CH3CH2CH3(ads) on Rh(100)
functional: optB88-vdW//rev-vdW-DF2
remark: the same calculation in rev-vdW-DF2 missed its lab check on binding energies
harmonic ΔG_ads at 200 °C, 10 Pa: 0.54 eV
harmonic ΔG_ads at 300 °C, 10 Pa: 0.76 eV
harmonic ΔG_ads at 400 °C, 10 Pa: 0.97 eV

Al(CH3CH(CH2)CH3)2(CH3O) adsorbed on Al-terminated D023-ZrAl3(110)
functional: rev-vdW-DF2
remark: this method missed its lab check on binding energies; some starts fell apart, so it may be short-lived
harmonic ΔG_ads at 200 °C, 10 Pa: -0.66 eV
harmonic ΔG_ads at 300 °C, 10 Pa: -0.35 eV
harmonic ΔG_ads at 400 °C, 10 Pa: -0.03 eV

Mo(CO)6* on Si-terminated Mo5Si3(110)
functional: optB88-vdW//rev-vdW-DF2
remark: the same calculation in rev-vdW-DF2 missed its lab check on binding energies
harmonic ΔG_ads at 200 °C, 10 Pa: 0.75 eV
harmonic ΔG_ads at 300 °C, 10 Pa: 0.99 eV
harmonic ΔG_ads at 400 °C, 10 Pa: 1.23 eV

IrF6(ads) on Ir(100)
functional: RPBE//rev-vdW-DF2
remark: the same calculation in rev-vdW-DF2 missed its lab check on binding energies
harmonic ΔG_ads at 200 °C, 10 Pa: 0.19 eV
harmonic ΔG_ads at 300 °C, 10 Pa: 0.44 eV
harmonic ΔG_ads at 400 °C, 10 Pa: 0.68 eV

Ni(dmap)2 adsorbed on Ni/Si-terminated NiSi(111), dmap: 1-dimethylamino-2-propoxide
functional: optB88-vdW//rev-vdW-DF2
remark: the same calculation in rev-vdW-DF2 missed its lab check on binding energies; some starts fell apart, so it may be short-lived
harmonic ΔG_ads at 200 °C, 10 Pa: -3.51 eV
harmonic ΔG_ads at 300 °C, 10 Pa: -3.24 eV
harmonic ΔG_ads at 400 °C, 10 Pa: -2.97 eV

Co(tmeda)Cl2 adsorbed on Co/Si-terminated CoSi2(110), tmeda: tetramethylethylenediamine
functional: rev-vdW-DF2
remark: this method missed its lab check on binding energies; some starts fell apart, so it may be short-lived
harmonic ΔG_ads at 200 °C, 10 Pa: -0.84 eV
harmonic ΔG_ads at 300 °C, 10 Pa: -0.51 eV
harmonic ΔG_ads at 400 °C, 10 Pa: -0.19 eV

(CH3)2NNH2(ads) on Co(0001)
functional: r²SCAN+rVV10//rev-vdW-DF2
remark: the same calculation in rev-vdW-DF2 missed its lab check on binding energies
harmonic ΔG_ads at 200 °C, 10 Pa: -0.15 eV
harmonic ΔG_ads at 300 °C, 10 Pa: 0.12 eV
harmonic ΔG_ads at 400 °C, 10 Pa: 0.39 eV

MoO2I–MoSi2(110) adsorption system (tetragonal substrate, molybdenum/silicon surface termination)
functional: RPBE//rev-vdW-DF2
remark: the same calculation in rev-vdW-DF2 missed its lab check on binding energies
harmonic ΔG_ads at 200 °C, 10 Pa: -1.83 eV
harmonic ΔG_ads at 300 °C, 10 Pa: -1.53 eV
harmonic ΔG_ads at 400 °C, 10 Pa: -1.23 eV

AlH2Cp adsorbed on Al-terminated NiAl(100)
functional: RPBE//rev-vdW-DF2
remark: the same calculation in rev-vdW-DF2 missed its lab check on binding energies; an adsorbate's ring lies on the surface, and has nearly left its metal
harmonic ΔG_ads at 200 °C, 10 Pa: -0.58 eV
harmonic ΔG_ads at 300 °C, 10 Pa: -0.25 eV
harmonic ΔG_ads at 400 °C, 10 Pa: 0.07 eV

CH3CH2NCH2* on Al-terminated Ni2Al3(10-11)
functional: rev-vdW-DF2
remark: this method missed its lab check on binding energies
harmonic ΔG_ads at 200 °C, 10 Pa: -1.19 eV
harmonic ΔG_ads at 300 °C, 10 Pa: -0.91 eV
harmonic ΔG_ads at 400 °C, 10 Pa: -0.63 eV

CO adsorbed on Al/Cu-terminated η2-CuAl(001) (axes b < c < a)
functional: rev-vdW-DF2
remark: this method missed its lab check on binding energies
harmonic ΔG_ads at 200 °C, 10 Pa: 0.33 eV
harmonic ΔG_ads at 300 °C, 10 Pa: 0.55 eV
harmonic ΔG_ads at 400 °C, 10 Pa: 0.76 eV

Al/Ru-terminated RuAl(110) with adsorbed CH2NH
functional: optB88-vdW//rev-vdW-DF2
remark: the same calculation in rev-vdW-DF2 missed its lab check on binding energies
harmonic ΔG_ads at 200 °C, 10 Pa: -0.50 eV
harmonic ΔG_ads at 300 °C, 10 Pa: -0.23 eV
harmonic ΔG_ads at 400 °C, 10 Pa: 0.04 eV

cyclo[CH(SiH3)CHCHCHCH] on Si-terminated ZrSi2(021) (c < a < b)
functional: optB88-vdW//rev-vdW-DF2
remark: the same calculation in rev-vdW-DF2 missed its lab check on binding energies
harmonic ΔG_ads at 200 °C, 10 Pa: 0.04 eV
harmonic ΔG_ads at 300 °C, 10 Pa: 0.32 eV
harmonic ΔG_ads at 400 °C, 10 Pa: 0.60 eV

CH3C(CH2)NH2(ads) on Pt(111)
functional: optB88-vdW//rev-vdW-DF2
remark: the same calculation in rev-vdW-DF2 missed its lab check on binding energies
harmonic ΔG_ads at 200 °C, 10 Pa: -0.49 eV
harmonic ΔG_ads at 300 °C, 10 Pa: -0.19 eV
harmonic ΔG_ads at 400 °C, 10 Pa: 0.12 eV

SiCl2/HfSi(210) adsorption system (Si-terminated surface, crystal axes chosen so that b < c < a)
functional: optB88-vdW//rev-vdW-DF2
remark: the same calculation in rev-vdW-DF2 missed its lab check on binding energies
harmonic ΔG_ads at 200 °C, 10 Pa: -1.32 eV
harmonic ΔG_ads at 300 °C, 10 Pa: -1.06 eV
harmonic ΔG_ads at 400 °C, 10 Pa: -0.80 eV

cyclic fragment cyclo[CH2CH2CH2CH2CH2] adsorbed at the Sc/Si-terminated (010) facet of ScSi, with c < a < b
functional: optB88-vdW//rev-vdW-DF2
remark: the same calculation in rev-vdW-DF2 missed its lab check on binding energies
harmonic ΔG_ads at 200 °C, 10 Pa: 0.63 eV
harmonic ΔG_ads at 300 °C, 10 Pa: 0.89 eV
harmonic ΔG_ads at 400 °C, 10 Pa: 1.14 eV

Hdmap adsorbed on Al/Cu-terminated θ-CuAl2(101), Hdmap: 1-dimethylamino-2-propanol
functional: rev-vdW-DF2
remark: this method missed its lab check on binding energies
harmonic ΔG_ads at 200 °C, 10 Pa: 0.00 eV
harmonic ΔG_ads at 300 °C, 10 Pa: 0.28 eV
harmonic ΔG_ads at 400 °C, 10 Pa: 0.56 eV

SiH2(CH3)2 adsorbed on W(110)
functional: RPBE//rev-vdW-DF2
remark: the same calculation in rev-vdW-DF2 missed its lab check on binding energies
harmonic ΔG_ads at 200 °C, 10 Pa: -0.16 eV
harmonic ΔG_ads at 300 °C, 10 Pa: 0.10 eV
harmonic ΔG_ads at 400 °C, 10 Pa: 0.36 eV

Al(Me-amd)Cl2 surface species on Al/Ir-terminated IrAl(110), Me-amd: N,N'-dimethylacetamidinate
functional: optB88-vdW//rev-vdW-DF2
remark: the same calculation in rev-vdW-DF2 missed its lab check on binding energies
harmonic ΔG_ads at 300 °C, 10 Pa: -0.14 eV
harmonic ΔG_ads at 400 °C, 10 Pa: 0.19 eV

SiH3N(C(CH3)(NCH(CH3)2))(CH(CH3)2) adsorbed on Cu(111)
functional: r²SCAN+rVV10//rev-vdW-DF2
remark: the same calculation in rev-vdW-DF2 missed its lab check on binding energies; a lower, chelated state may have been missed
harmonic ΔG_ads at 200 °C, 10 Pa: -0.06 eV
harmonic ΔG_ads at 300 °C, 10 Pa: 0.25 eV
harmonic ΔG_ads at 400 °C, 10 Pa: 0.56 eV

Al(iPr2AMD)(CH3)2 adsorbed on CoAl(110) with mixed Al–Co termination, iPr-amd: N,N'-diisopropylacetamidinate
functional: optB88-vdW//rev-vdW-DF2
remark: the same calculation in rev-vdW-DF2 missed its lab check on binding energies
harmonic ΔG_ads at 200 °C, 10 Pa: 0.27 eV

cyclo[CH2CH2CH2CHCH] adsorbed on Hf/N-terminated HfN(100)
functional: rev-vdW-DF2
remark: this method missed its lab check on binding energies
harmonic ΔG_ads at 200 °C, 10 Pa: 0.17 eV
harmonic ΔG_ads at 300 °C, 10 Pa: 0.44 eV
harmonic ΔG_ads at 400 °C, 10 Pa: 0.72 eV